Simulation summary

r2SCAN gives Cu_Mg (site 1 of 2) in Mg2ZrFeRh4 (P4/mmm) (sublattice concentration 1/8) an electronic density of states near the Fermi level (within about 0.4 eV) of 0.358 states/eV per atom, an electron spin polarization in an energy window around EF of -9.21 %, a total spin moment per cell of 17.32 Bohr magnetons and a largest atomic spin magnetic moment of 3.494 Bohr magnetons. LDA predicts that Te_Sb in famatinite Cu3SbS4 (I-42m) (sublattice concentration 1/4) has an electronic density of states near the Fermi level (within about 0.4 eV) of 0.345 states/eV per atom. r2SCAN predicts that RuPt (R-3m) has an electronic density of states near the Fermi level (within about 0.4 eV) of 1.276 states/eV per atom. N12 gives ordered Zr2Al0.5In0.5 (Amm2) an electronic density of states near the Fermi level (within about 0.4 eV) of 0.971 states/eV per atom and a Zr2In–Zr2Al mixing energy (P63/mmc endmembers as reference) of 8.354 meV per atom. HSE06 predicts that Mg2B (P-3m1) has an electronic density of states near the Fermi level (within about 0.4 eV) of 0.253 states/eV per atom. rSCAN predicts that Ir_In in rock-salt InP (25% Ir doping) has an electronic density of states near the Fermi level (within about 0.4 eV) of 0.349 states/eV per atom. PBEsol gives neutral Va_Ge in La2Rh3Ge (P6_3/mmc) (cell size N_atoms = 36) an electronic density of states near the Fermi level (within about 0.4 eV) of 0.631 states/eV per atom. TM predicts that FePd5Sb (P4/mmm) has an electronic density of states near the Fermi level (within about 0.4 eV) of 0.464 states/eV per atom and a largest atomic spin magnetic moment of 3.396 Bohr magnetons.